DFT results

alpha-copper niobate / r²SCAN / net spin moment: 0.0 μ_B/atom
Fe6IrPt (P4/mmm) / r²SCAN / total DOS at the Fermi energy calculated with SOC: 0.53 per eV per atom / cohesive energy with SOC: 5.06 eV per atom
MnCr5Ta6 (No. 71) / r²SCAN / net magnetization: 0.26 T / spin polarization at the Fermi level: -63 %
Sc4Rh5Zn (P4/mmm) / r²SCAN / dip position in the reflection spectrum: 400 nm / reflectivity at the bottom of the spectral dip: 34 %
Mg2Zn3Al2 (C2/m) / r²SCAN / average volume per atom: 17 Å3/atom
low-temperature Ag7PS6 argyrodite / r²SCAN / E_f: -0.2 eV per atom
MnNa2GeF6 (No. 146) / r2SCAN+U / m_e*: 0.93 m₀
Zn2Ga6Sn (C2/m) / r²SCAN / lightness in the CIE L*a*b* color space: 93 / a* value: 1 / CIELAB yellow-blue coordinate b*: -1 / CIELAB chroma C*: 1